formula	space group	method	remark	mixing energy relative to CsTaP$_2$O$_8$ and CsTaAs$_2$O$_8$ in the C2/m structure [meV/atom]
AsCsO$_8$PTa	No. 8	SevenNet-l3i5 (machine-learned potential)	doubtful: the cell and its end members may not have kept one structure	5.375